First-principles data

## rhombohedral K5CuSb2 in R-3m, #166, -1.2% biaxial strain in the (0001) plane
DFT-PBEsol results
average electron effective mass: 0.19 m0

## orthorhombic SiO2 in C2221, #20, -1.5% biaxial strain in the (100) plane
DFT-PBEsol results
average electron effective mass: 0.54 m0
experiment: SiO2 (amorphous): electron mass = 0.5 m_e (film, tunnelling effective mass, thermally grown thin oxide, Fowler-Nordheim tunnelling)

## cubic HfPtSi in F-43m, #216
DFT-PBEsol results
average electron effective mass: 1.05 m0

## tetragonal ordered GeZr0.5Ti0.5O3 in P4/mmm, #123
mBJ results
average electron effective mass: 0.34 m0